- PdCo2Si6 (space group P-3m1, No. 164): DFT-PBE density of states within about 0.2 eV of the Fermi level 0.250 states/eV per atom
- Mo3Pt (space group Pm-3m, No. 221): DFT-PBEsol density of states within about 0.2 eV of the Fermi level 0.830 states/eV per atom, Drude plasma energy (mean over directions) 7.868 eV, resistivity times mean free path, ρλ (mean over directions) 5.505 10⁻¹⁶ Ω m²
- Pd5InSn (space group R3m): DFT-PBEsol density of states within about 0.2 eV of the Fermi level 0.521 states/eV per atom
- Pb2RuNbO6 (space group P4/mmm): DFT (r2SCAN) density of states within about 0.2 eV of the Fermi level 0.223 states/eV per atom, spin polarisation near the Fermi level -82.40 %, largest spin moment on one atom 0.871 μB
- Ru3Rh (space group Pm-3m), +2% biaxial strain in the (110) plane: DFT-PBEsol density of states within about 0.2 eV of the Fermi level 1.003 states/eV per atom, mean Fermi velocity 5.936 10⁵ m/s, energy relative to the unstrained cell 22.79 meV/atom, mean in-plane stress, positive in tension 13.17 GPa
- TiWB3 (space group Cmcm, No. 63): DFT-PBE density of states within about 0.2 eV of the Fermi level 0.375 states/eV per atom
- zinc-blende GaBi (space group F-43m), +0.8% uniaxial strain along [001]: PBEsol+D3(BJ) (remark: doubtful: the k-mesh, or the interpolation on it, may be too coarse) density of states within about 0.2 eV of the Fermi level 0.085 states/eV per atom
- NbCo2Ni (space group P4/mmm, No. 123): DFT-PBEsol density of states within about 0.2 eV of the Fermi level 0.669 states/eV per atom, mean Fermi velocity 2.431 10⁵ m/s, spin polarisation near the Fermi level -52.31 %, largest spin moment on one atom 0.389 μB
- ZrW2Mo (space group P2/m), at 5 GPa: DFT-PBEsol density of states within about 0.2 eV of the Fermi level 0.750 states/eV per atom, mean Fermi velocity 5.148 10⁵ m/s
- Li3La (space group Pm-3m, No. 221): DFT-PBE density of states within about 0.2 eV of the Fermi level 1.614 states/eV per atom, mean Fermi velocity 1.274 10⁵ m/s, energy relative to the Fm-3m structure 83.32 meV/atom
- rock-salt ScBi (space group Fm-3m): rSCAN density of states within about 0.2 eV of the Fermi level 0.159 states/eV per atom, mean Fermi velocity 6.205 10⁵ m/s
- AgCu (space group P3m1, No. 156), biaxial ε∥ = -1.5%, (11-20) plane: DFT-PBEsol density of states within about 0.2 eV of the Fermi level 0.285 states/eV per atom, mean Fermi velocity 11.08 10⁵ m/s, mean in-plane stress, positive in tension -2.567 GPa
- AgInCuSn (space group Pm, No. 6), biaxial ε∥ = +2.4%, (001) plane: DFT-PBEsol density of states within about 0.2 eV of the Fermi level 0.349 states/eV per atom, energy relative to the unstrained cell 4.516 meV/atom
- HgCuSTe (space group R3m, No. 160): DFT-PBE density of states within about 0.2 eV of the Fermi level 0.614 states/eV per atom
- perovskite-type GdRh3B, under uniaxial strain of -3.6% in the [001] direction: DFT-PBE density of states within about 0.2 eV of the Fermi level 0.673 states/eV per atom, spin polarisation near the Fermi level 0.98 %, largest spin moment on one atom 7.039 μB
- Nb4N5 (space group I4/m, No. 87): DFT-PBE density of states within about 0.2 eV of the Fermi level 0.214 states/eV per atom
- Hf3Nb3C4 (space group P3m1, No. 156), lattice fixed to that of Ti3Nb3C4: DFT (LDA) density of states within about 0.2 eV of the Fermi level 0.440 states/eV per atom
- InBAsSb (space group Pmm2), at 1.5 GPa: DFT (r2SCAN) density of states within about 0.2 eV of the Fermi level 0.366 states/eV per atom, mean Fermi velocity 7.315 10⁵ m/s
- B2 NiGa, biaxial ε∥ = -3%, (110) plane: DFT-PBEsol density of states within about 0.2 eV of the Fermi level 0.411 states/eV per atom, mean Fermi velocity 7.387 10⁵ m/s, energy relative to the unstrained cell 22.53 meV/atom, mean in-plane stress, positive in tension -10.54 GPa
- Ti4NbN5 (space group C2/m, No. 12), +2% axial strain along [100] at fixed cross-section: DFT-PBE density of states within about 0.2 eV of the Fermi level 0.448 states/eV per atom, energy relative to the unstrained cell 5.564 meV/atom, uniaxial stress, positive in tension 9.178 GPa
- CoCu2Al3 (space group Fmm2, No. 42), pressurized to 10 GPa: SCAN density of states within about 0.2 eV of the Fermi level 0.379 states/eV per atom
- ordered W0.5Mo0.5O3 (space group P4/mmm, No. 123), pressurized to 2.5 GPa: DFT (LDA) (remark: doubtful) density of states within about 0.2 eV of the Fermi level 0.099 states/eV per atom
- TiFe (space group Pm-3m, No. 221): DFT-PBE density of states within about 0.2 eV of the Fermi level 0.289 states/eV per atom, mean Fermi velocity 4.574 10⁵ m/s
- Ti5CN4 (space group I4/m): DFT-PBEsol density of states within about 0.2 eV of the Fermi level 0.372 states/eV per atom
- CoNiGeSi (space group Pmm2), +2.4% uniaxial strain along [001]: DFT-PBE (remark: doubtful: it relaxed to a cell whose proportions differ from the given one's by over 8%) density of states within about 0.2 eV of the Fermi level 0.577 states/eV per atom, mean Fermi velocity 2.907 10⁵ m/s, energy relative to the unstrained cell 5.582 meV/atom, uniaxial stress, positive in tension 5.748 GPa
- AuFeSe2 (space group R3m, No. 160): DFT-PBE density of states within about 0.2 eV of the Fermi level 1.087 states/eV per atom, mean Fermi velocity 2.194 10⁵ m/s, spin polarisation near the Fermi level -43.25 %, largest spin moment on one atom 3.179 μB
- TiW2Ta2 (space group Cm), -1.2% uniaxial strain along [001]: optB88-vdW density of states within about 0.2 eV of the Fermi level 1.122 states/eV per atom
- MoSi2-type Ti2Pd (space group I4/mmm): DFT-PBEsol density of states within about 0.2 eV of the Fermi level 0.647 states/eV per atom, mean Fermi velocity 4.050 10⁵ m/s
- CuGaSe2 (space group P63/mmc), -3% biaxial strain in the (0001) plane: DFT-PBE (remark: doubtful) density of states within about 0.2 eV of the Fermi level 0.078 states/eV per atom
- MnFeCo3Pt3 (space group P4mm): DFT-PBE density of states within about 0.2 eV of the Fermi level 1.074 states/eV per atom, spin polarisation near the Fermi level -6.26 %, largest spin moment on one atom 2.881 μB
- RhO2 (rhodium(IV) oxide) (space group I41/amd, No. 141): DFT (r2SCAN) density of states within about 0.2 eV of the Fermi level 0.744 states/eV per atom
- HgMnSe2 (space group R3m, No. 160): DFT-PBE (remark: doubtful) density of states within about 0.2 eV of the Fermi level 0.035 states/eV per atom, spin polarisation near the Fermi level 45.48 %